Simulation summary

formula; space group; theory; result
AlGa2RuBa; P4/mmm; r²SCAN; "Drude plasma energy ħΩ_p 2.93 eV; Fermi velocity v_F (rms) 3.81 ×10⁵ m/s; figure of merit ρ_0λ 23.6 ×10⁻¹⁶ Ω m²; min. plasma freq. 2.89 eV; maximum plasma energy ħω_p 3.01 eV; resistivity–mean free path product along the best axis 22.7 ×10⁻¹⁶ Ω m²"
InBi3Ba4O12; Im-3m; r²SCAN; "Drude plasma energy ħΩ_p 2.17 eV; Fermi velocity v_F (rms) 5.55 ×10⁵ m/s; figure of merit ρ_0λ 61.4 ×10⁻¹⁶ Ω m²"
Sc2GaSn3; I41/amd; r²SCAN; "Drude plasma energy ħΩ_p 4.50 eV; Fermi velocity v_F (rms) 6.31 ×10⁵ m/s; figure of merit ρ_0λ 16.7 ×10⁻¹⁶ Ω m²; min. plasma freq. 2.84 eV; maximum plasma energy ħω_p 5.13 eV; resistivity–mean free path product along the best axis 13.1 ×10⁻¹⁶ Ω m²"
Al3IrRhNiZr3; P-6; r²SCAN; "Drude plasma energy ħΩ_p 3.29 eV; Fermi velocity v_F (rms) 3.86 ×10⁵ m/s; figure of merit ρ_0λ 19.2 ×10⁻¹⁶ Ω m²; min. plasma freq. 1.74 eV; maximum plasma energy ħω_p 5.14 eV; resistivity–mean free path product along the best axis 8.23 ×10⁻¹⁶ Ω m²"
Ca2GeSi2; C2/m; r²SCAN; "Drude plasma energy ħΩ_p 2.27 eV; Fermi velocity v_F (rms) 4.24 ×10⁵ m/s; figure of merit ρ_0λ 44.6 ×10⁻¹⁶ Ω m²; min. plasma freq. 1.62 eV; maximum plasma energy ħω_p 3.02 eV; resistivity–mean free path product along the best axis 28.0 ×10⁻¹⁶ Ω m²"
SnIn5Y6; Immm; r²SCAN; "Drude plasma energy ħΩ_p 3.68 eV; Fermi velocity v_F (rms) 5.20 ×10⁵ m/s; figure of merit ρ_0λ 22.0 ×10⁻¹⁶ Ω m²; min. plasma freq. 3.47 eV; maximum plasma energy ħω_p 3.88 eV; resistivity–mean free path product along the best axis 19.8 ×10⁻¹⁶ Ω m²"
AgIrTi4; P4/mmm; r²SCAN; "Drude plasma energy ħΩ_p 3.31 eV; Fermi velocity v_F (rms) 3.62 ×10⁵ m/s; figure of merit ρ_0λ 17.1 ×10⁻¹⁶ Ω m²; min. plasma freq. 2.55 eV; maximum plasma energy ħω_p 3.63 eV; resistivity–mean free path product along the best axis 14.4 ×10⁻¹⁶ Ω m²"
Pt3Mg2La3; P63/mcm; r²SCAN; "Drude plasma energy ħΩ_p 2.48 eV; Fermi velocity v_F (rms) 2.83 ×10⁵ m/s; figure of merit ρ_0λ 25.6 ×10⁻¹⁶ Ω m²; min. plasma freq. 2.45 eV; maximum plasma energy ħω_p 2.54 eV; resistivity–mean free path product along the best axis 25.0 ×10⁻¹⁶ Ω m²"
Zn4CrMg; F-43m; r²SCAN; "Drude plasma energy ħΩ_p 4.46 eV; Fermi velocity v_F (rms) 7.79 ×10⁵ m/s; figure of merit ρ_0λ 21.2 ×10⁻¹⁶ Ω m²; degree of transport spin polarisation -87 %"
In6RhBa; P4/mmm; r²SCAN; "Drude plasma energy ħΩ_p 4.68 eV; Fermi velocity v_F (rms) 7.87 ×10⁵ m/s; figure of merit ρ_0λ 18.7 ×10⁻¹⁶ Ω m²; min. plasma freq. 3.58 eV; maximum plasma energy ħω_p 5.15 eV; resistivity–mean free path product along the best axis 15.5 ×10⁻¹⁶ Ω m²"
Sn3CuAs4; Pmn21; r2SCAN+rVV10; "Drude plasma energy ħΩ_p 3.26 eV; Fermi velocity v_F (rms) 6.20 ×10⁵ m/s; figure of merit ρ_0λ 30.8 ×10⁻¹⁶ Ω m²; min. plasma freq. 1.64 eV; maximum plasma energy ħω_p 5.14 eV; resistivity–mean free path product along the best axis 13.1 ×10⁻¹⁶ Ω m²"
MgYLa2; P4mm; r²SCAN; "Drude plasma energy ħΩ_p 2.81 eV; Fermi velocity v_F (rms) 3.44 ×10⁵ m/s; figure of merit ρ_0λ 23.0 ×10⁻¹⁶ Ω m²; min. plasma freq. 1.47 eV; maximum plasma energy ħω_p 3.29 eV; resistivity–mean free path product along the best axis 17.3 ×10⁻¹⁶ Ω m²"